Computed values

r2SCAN+rVV10 predicts that trigonal CsRbZn2As2 (space group No. 164) has a per-atom electron population of the occupied As(4s) states of 1.8, an occupied As 4s band center relative to the valence band maximum of -10.36 eV, a per-atom electron population of the occupied As(4p) states of 4.7 and an occupied As 4p band center relative to the valence band maximum of -1.99 eV.

r2SCAN gives triclinic Lu4Hf3O12 (space group No. 2) a per-atom electron population of the occupied Lu(5d) states of 1.2, an occupied Lu 5d band center relative to the valence band maximum of -2.79 eV, a per-atom electron population of the occupied Lu(4f) states of 14, an occupied Lu 4f band center relative to the valence band maximum of -1.52 eV, a per-atom electron population of the occupied Hf(5d) states of 1.7 and an occupied Hf 5d band center relative to the valence band maximum of -3.22 eV.